Calculated properties

a free-standing (011) film of 8 cation layers cut from monoclinic (P21/c) Hf0.5Zr0.5O2, Hf and Zr in alternate planes, with 1 × (3 O replaced by 2 N) on each face per 38 Å² cell
functional: r²SCAN+rVV10
remark: not checked against measurements
effective coordination number in cation layer 7 (counted from the face with the higher vacuum level): 6.1
effective coordination number in cation layer 8 (counted from the face with the higher vacuum level): 4.6

T-phase (P42/nmc) HfO2 (112) film with 8 layers of metal ions and vacuum on both sides, orientation given for a 3.6 × 3.6 × 5.2 Å bulk cell, top and bottom each with 3 × (O exchanged for 2 F) per 36 Å²
functional: r²SCAN+rVV10
remark: not checked against measurements; it may have no barrier to the lower form; only metastable
effective coordination number in cation layer 7 (counted from the face with the higher vacuum level): 6.7
effective coordination number in cation layer 8 (counted from the face with the higher vacuum level): 6.1